First-principles data

Compound, Space group, Functional, Average electron effective mass [m_0]
Rb2AgAuBr6, C2/m, r2SCAN+rVV10, 0.35